Calculated properties

With r²SCAN, we obtain for Ga<sub>2</sub>TeY<sub>4</sub> [I-42d, no. 122] an elastic constant (C11) of 128 GPa, an elastic constant (C12) of 33.6 GPa, an elastic constant (C13) of 23.9 GPa, an elastic constant (C33) of 126 GPa, an elastic constant (C44) of 26.5 GPa and an elastic constant (C66) of 30.1 GPa.